Within r2SCAN+rVV10, the etch step (*N)SiF3 + HF(g) + H2O(g) → *NH + H2O(g) + SiF4(g) (HF breaking the last Si-N back bond, with H2O as the proton's relay; once the site has reacted with 2 HF; the site also has a dative bond) on β-Si₃N₄(0001) surface with 6.0 NH₂ and 6.0 NH groups per nm² (1.50 nm² cell) (remark: a proton is already shared or passed in the adsorbed state; the reference surface relaxed to a lower form) is found to have a ZPE correction to the coadsorption energy of the two reactant molecules before reaction of 0.20 eV.
Within r2SCAN+rVV10 on rev-vdW-DF2 geometries, an ordered monolayer of the phosphonic acid C4H11O3P (R-PO(OH)2 → RPO3H* + ½ H2, R = butyl) on clean Cu(110) (4.46 molecules per nm², 2 per cell) (remark: this kind of calculation missed its lab check; such changes were mostly too negative; a thicker slab binds a little more weakly) is found to have a Φ_coated − Φ_uncoated of -0.47 eV.
SnS₂ under PtSSe (S-Pt-Se from the bottom), AbC CaB-stacked bilayer (sites lettered from the bottom, anions in capitals, strained to a common lattice) was studied in DFT-LDA (remark: not checked against measurements), where its E − E(AbC AbC) equals 115.14 meV per unit cell, its van der Waals gap (distance between facing atomic planes) equals 3.575 angstrom and its change in electrostatic potential from the bottom vacuum to the top vacuum equals 615.3 mV.
Within rev-vdW-DF2//r2SCAN+rVV10, the ligand transfer F* + AlH(CH3)2 → H* + AlF(CH3)2, which hands H to a top La atom (originally bonded to 9 F) on LaF₃(0001) facet (1.33 nm² cell) (remark: not checked against measurements; a ligand lies under the surface in that form) is found to have an energy of the separated products relative to the separated reactants, in the most stable surface configuration found of 0.27 eV.
An O atom (bonded to 1 In and 3 Zn; 3.22 Å from the defect) at interstitial H (charge -1; as H on metal; nearest metals Zn at 1.6 Å, Zn at 1.7 Å, In at 2.8 Å, Zn at 2.8 Å and Zn at 3.3 Å) in amorphous In-Zn oxide (In:Zn = 1:2) was studied in HSE06 on r2SCAN geometries (remark: such values missed their lab check; a learned potential made the glass; usually not the lowest form at this charge), where its ¹⁷O quadrupolar coupling constant C_Q equals 2.92 MHz.
Within HSE, an O vacancy with added SH near the interface of amorphous Al2O3 on amorphous InGaZnO4 (0.6 Å into the amorphous Al2O3 from interface 1) (remark: one site in one model; the passivant doesn't stay bonded at the defect; the defect moves or rebonds away from this site; its depth differs with its charge) is found to have a net spin polarization N↑ − N↓ in charge state +5 of 0.00 μB.
a single HfOF₂ sheet adopting the NbOI₂ crystal structure (in a form with no polar shift, on its own relaxed lattice) was studied in DFT-LDA (remark: not checked against measurements; it has no polar well), where its total energy minus that of the polar form equals 0.0 meV per 8-atom cell.
Within HSE, the complex formed by Cd replacing Ga and O replacing P in 3C-gallium monophosphide (charge -1, spin 1/2, about C3v symmetry, nucleus: Cd with 1 O at 2.43 Å and 3 P at 2.52 Å, part of the defect, 3.49 Å from the atom with the most spin) (remark: this charge is never the stable one; probably depends on the cell's size; rough, as it's sensitive to the k-mesh; the isotropic part lacks core polarization) is found to have a smallest-magnitude eigenvalue of the ¹¹¹Cd hyperfine tensor A of -224 MHz, a principal component of the ¹¹¹Cd A tensor intermediate in absolute value of -224 MHz and a largest-magnitude principal value of the ¹¹¹Cd hyperfine tensor of -270 MHz.
the gas-phase ligand exchange MoO2(acac)2 + AlCl3 → MoO2(acac)Cl + Al(acac)Cl2 (acac: acetylacetonate) was studied in ωB97X-D3(BJ), where its S(TS) − S(reactants) at 298 K and 1 bar, singlet path, reactants at infinite separation equals -184.3 J/(mol K) and its ZPE contribution to the activation enthalpy ΔH‡ relative to separated reactants, singlet path equals 4.3 kJ/mol.
An O atom (bonded to 2 Ga and 1 Zn; 2.51 Å from the defect) at an O vacancy holding one H (charge +1; as H on metal; the missing O was bonded to 1 Ga and 2 Zn; nearest metals Zn at 1.6 Å, Zn at 1.9 Å, Ga at 2.8 Å, Ga at 3.2 Å and Ga at 3.4 Å) in amorphous Ga-Zn oxide (Ga:Zn = 1:1) was studied in r²SCAN (remark: not checked against measurements; a learned potential made the glass; includes a lasting rearrangement of the glass; without the cell's charged background, about 0.2 eV higher per unit of positive charge; with the core hole its sign may differ), where its initial-state O 1s core-level shift (CLS) from the mean O binding energy in the defect-free film equals -0.45 eV and its initial-state ΔBE(O 1s) vs. the same atom without the defect equals -0.10 eV.
An O atom (bonded to 3 Ga; 3.76 Å from the defect) at interstitial H (charge -1; as H on metal; nearest metals In at 1.8 Å, In at 2.0 Å, Ga at 2.7 Å, Ga at 2.9 Å and Ga at 3.0 Å) in amorphous ternary oxide containing indium and gallium in a mole ratio of 1 to 2 was studied in r²SCAN (remark: not checked against measurements; a learned potential made the glass; usually not the lowest form at this charge; without the cell's charged background, about 0.2 eV higher per unit of positive charge; with the core hole its sign may differ), where its initial-state O 1s core-level shift (CLS) from the mean O binding energy in the defect-free film equals -0.12 eV and its initial-state ΔBE(O 1s) vs. the same atom without the defect equals -0.05 eV.
The complex formed by Ti replacing Zr and an O vacancy in monoclinic zirconium(IV) oxide (#14) (charge -1, spin 1/2, on the O site with 3 Zr at a mean 2.09 Å, about C1 symmetry, nucleus: O with 2 Zr at 2.03 to 2.12 Å and 1 Ti at 2.04 Å, 2.04 Å from the atom with the most spin) was studied in DD-PBE0 on HSE06 geometries (remark: the sign means little, as η is near 1), where its ¹⁷O quadrupole coupling constant equals -0.64 MHz.
Within r²SCAN, cadmium(II) selenide (#216) (in shear on (111) along [1-10], other stresses relaxed) is found to have a τ_true(γ = 38.5%) of 2.06 GPa.
Within r²SCAN, an Y vacancy in cubic yttrium sesquioxide (on the Y site with 6 O neighbours at a mean 2.28 Å, net spin 1 μB at charge 0 and 0 μB at charge -1) (remark: one charge is never the lowest (negative U); such barriers missed their lab check, and real ones can be far lower) is found to have a classical activation energy for electron capture at charge 0, from the CC diagram of 0.76 eV and a Marcus electron-capture barrier, q = 0 of 1.01 eV.
Within optB86b-vdW on r2SCAN geometries, vacancy-assisted Ge migration in hafnium(III) nitride (#225) (on Hf's site, paired with a vacancy of Hf, rich limits set by the pure elements or spontaneous vacancies, ignoring other compounds) (remark: the same calculation in r2SCAN missed its lab check; diffusion in real samples may be far faster) is found to have an activation energy of diffusion with equilibrium vacancies, Hf-rich of 4.97 eV and an activation energy of diffusion with equilibrium vacancies, N-rich of 3.31 eV.
N diffusion in bulk Ir was studied in rev-vdW-DF2 (remark: the same calculation in r2SCAN missed its lab check), where its activation enthalpy of diffusion, including any defect formation enthalpy equals 2.06 eV.
α-Ga₂O₃ (R-3c) containing 2.6×10²¹ cm⁻³ substitutional In on Ga sites (6.25% site fraction) (periodic array of neutral dopants, at the undoped r2SCAN lattice, no spin-orbit coupling) was studied in TASK on r2SCAN geometries (remark: the same calculation in HSE06 missed its lab check), where its calculated doping-induced band gap change between the host-like band edges equals 0.014 eV.
A surface O atom (bonded to H and Cu, and to Si of the adsorbate; donating an H bond to O; 1.1 Å above the adsorbate-free surface's top heavy atom) beside reacted SiHMe3 (split into C3H9Si (on O) and OH (with O from the slab, with no bond to the surface)) on clean Cu₂O(111) surface (coverage 0.81 per nm²) was studied in HSE06 ΔSCF on r2SCAN+rVV10 geometries (remark: its lab check passed, but had no case like this; another termination may be more stable; the surface is metastable, as it has a lower form; includes a rearrangement of the slab; other products may be lower), where its O 1s binding energy (referenced to the vacuum level of the adsorbate-free surface, calibrated to one measured line) equals 537.91 eV and its ΔEB(O 1s) relative to the substrate line equals 2.24 eV.
Within rev-vdW-DF2, subsurface H interstitial at the Al-terminated NiAl(100) surface (1.5 H atoms/nm², most stable site 2.15 to 4.3 Å deep) (remark: this method missed its lab check on pure metals) is found to have an energy relative to the H adatom of 1.29 eV.
Within transition-state theory with Eckart tunneling on PW6B95-D3(BJ)//ωB97X-D3(BJ), the gas-phase reaction Hf(MeCp)2(CH3)2 + SiH(NH2)3 → HfH(MeCp)2(CH3) + Si(CH3)(NH2)3 (second reactant: a molecular model of a hydride on nitride; surface modeled: silicon nitride) (remark: not checked against measurements) is found to have a log10 k at 100 °C (high-pressure limit, k in cm³ molecule⁻¹ s⁻¹) of -26.1, a log10 k at 200 °C (high-pressure limit, k in cm³ molecule⁻¹ s⁻¹) of -24.4, a log10 k at 300 °C (high-pressure limit, k in cm³ molecule⁻¹ s⁻¹) of -23.2 and a log10 k at 400 °C (high-pressure limit, k in cm³ molecule⁻¹ s⁻¹) of -22.4.
An O atom (bonded to 4 In at 2.08 to 2.28 Å) in amorphous In-Ga-Zn-O (In:Ga:Zn = 10:1:1) (defect-free, quenched sample 7) was studied in r²SCAN (remark: such values missed their lab check; a learned potential made the glass), where its ¹⁷O quadrupolar coupling constant C_Q equals -1.37 MHz and its asymmetry ηQ of the quadrupole coupling tensor equals 0.17.
Within r²SCAN, Cu replacing Hf in zircon-type hafnium(IV) silicate (net spin 4 μB at charge +1 and 3 μB at charge 0) (remark: the same atoms are lower as another defect; the spin is unsure; one charge would lose its carrier to a band; such values missed their lab check) is found to have a ħω_eff, charge state q = +1, along the +1/0 configuration coordinate of 27 meV, a relaxation energy in charge state 0, from the equilibrium geometry of charge state +1 of 0.36 eV, a SHR in charge state 0, from the geometry of charge state +1 of 4.9, a ħω_eff, charge state q = 0, along the +1/0 configuration coordinate of 34 meV and a free-to-bound emission linewidth at 0 K (electron capture in charge state +1) of 0.42 eV.
Vacancy-assisted In migration in molybdenum monophosphide (#187) (on P's site, paired with a vacancy of P) was studied in RPBE on r2SCAN geometries (remark: the same calculation in r2SCAN missed its lab check), where its activation energy for diffusion with a frozen-in vacancy concentration equals 1.77 eV.
Within harmonic transition-state theory on rev-vdW-DF2, the reaction Mo(C6H6)(CO)3* → Mo(C6H6)(CO)2* + CO* on Mo(110) precovered with 9.1 CO per nm² (1.75 nm² cell) (remark: this method missed its lab check on clean surfaces' barriers; the barrier may be too high, as the path starts above the reactants' lowest state; any barrier to entering the layer is left out; may be too fast, as any rise to the separated fragments isn't counted) is found to have a log10 of the reactive uptake coefficient at 300 °C, excluding site blocking by the layer of 0.0.
Cu_In substitutional defect in the In core of a 60° full dislocation in indium monophosphide (#216) (Burgers vector 1/2⟨110⟩, line along ⟨110⟩, glide plane (111), core structure: glide set, with a 5/7 ring and a single period, one defect per 16.7 Å of line) was studied in r²SCAN, where its Cu nearest-neighbour distance at the dislocation core (q = 0) equals 2.14 angstrom, its q_Löwdin(Cu) at the dislocation core, defect charge q = 0 equals 0.63 e, its separation between the most favourable binding site and the centre of the dislocation core in charge state 0 equals 1.5 angstrom and its excess Voronoi volume of its most stable site in the clean dislocation core, for charge state 0 equals 22.7 %.
Within r2SCAN+rVV10, GaN(0001), with NH2 on three in four of the top Ga atoms and NH3 on the rest, after replacing 1.0 NH2 per nm² by Br (1.05 nm² cell) (remark: the polar slab has an unscreened field) is found to have an initial-state mean Bader charge of the surface gallium atoms that go on to bond 1 added Br of 1.69 e, a mean net atomic charge (Bader) after modification, surface Ga with 1 added Br neighbors of 1.61 e, a mean Ga–N back-bond length before modification, for back bonds that stay intact, surface Ga bonded to 1 of the added Br of 1.948 angstrom and an average backbond length to N after the modification for surface Ga bound to 1 of the added Br (intact backbonds only) of 1.920 angstrom.
an extra Li atom in amorphous TiSi (relaxed from the largest voids, mean over sites) was studied in r²SCAN (remark: this method missed its lab check; a learned potential made the glass; single hops understate the barrier to diffusion), where its min Em (single hop) equals 1.18 eV and its solution energy at the saddle point of the lowest-barrier hop, relative to bulk Li equals 1.68 eV.
Within rev-vdW-DF2, a single Fe adatom on bare TaC(100) (remark: the same calculation in r2SCAN+rVV10 missed its lab check on barriers) is found to have an adatom migration barrier for hopping in the most favourable direction of 0.269 eV.
Within harmonic transition-state theory on optB88-vdW//rev-vdW-DF2, the reaction Al(CH3)3* → Al(CH3)2* + CH3* on Al-terminated RuAl(100) precovered with 3.1 (Cp) per nm² (1.61 nm² cell) (remark: the same calculation in rev-vdW-DF2 missed its lab check on clean surfaces' barriers; an adsorbed state may be short-lived; the barrier may be far too high, as the path may not begin at the reactant's lowest pose) is found to have a log10 of the reverse rate constant in s⁻¹ at 300 °C, per site at unit coverages of -1.5.
Within r²SCAN, gallium(III) antimonide (#216) (under a constant hydrostatic tension of 2 GPa, in shear on (111) along [11-2], other stresses relaxed, stress and strain counted from the hydrostatic state) is found to have a separation of the gallium–antimony neighbours most extended by the load when sheared to 38.5% strain of 2.795 angstrom, a separation of the gallium–antimony neighbours most extended by the load when sheared to 42% strain of 2.806 angstrom and a separation of the gallium–antimony neighbours most extended by the load when sheared to 45.5% strain of 2.819 angstrom.
An O atom (bonded to 3 Ga; 3.80 Å from the defect) at an O vacancy holding one H (charge +1; as H on metal; the missing O was bonded to 3 Ga; nearest metals Ga at 2.0 Å, Ga at 2.1 Å, Ga at 2.2 Å, In at 3.5 Å and In at 3.7 Å) in amorphous ternary oxide containing indium and gallium in a mole ratio of 1 to 5 was studied in HSE06 on r2SCAN geometries (remark: such values missed their lab check; a learned potential made the glass), where its ¹⁷O quadrupolar coupling constant C_Q equals 6.21 MHz.
Within r²SCAN, an O atom (bonded to 1 In and 3 Zn; 3.84 Å from the defect) at an O vacancy holding one H (charge -1; as H on metal; the missing O was bonded to 3 In and 1 Zn; nearest metals In at 2.0 Å, In at 2.0 Å, Zn at 2.3 Å, In at 2.5 Å and In at 3.7 Å) in amorphous In-Ga-Zn-O (In:Ga:Zn = 5:1:3) (remark: not checked against measurements; a learned potential made the glass; it may ionize in a larger cell; metals trap two of the electrons, and in HSE06 such forms are almost never as stable as charge +1; without the cell's charged background, about 0.2 eV higher per unit of positive charge; with the core hole its sign may differ) is found to have an initial-state O 1s core-level shift (CLS) from the mean O binding energy in the defect-free film of -0.12 eV and an initial-state ΔBE(O 1s) vs. the same atom without the defect of -0.03 eV.